Computed values

Within PBEsol ΔSCF on r2SCAN+rVV10 geometries, a surface Al atom (bonded to 2 F and 3 O, and to Si of the adsorbate; 0.7 Å below the adsorbate-free surface's top heavy atom) beside reacted SiH2 (turned into FH2Si (with F from the slab, on Al)) on fluorinated α-Al2O3(0001) surface with 15.3 bridging F atoms per nm² (coverage = 0.73/nm2) (remark: its lab check passed, but had no case like this; other products may be lower) is found to have a ΔEB(Al 2p3/2) relative to the substrate line of -0.36 eV.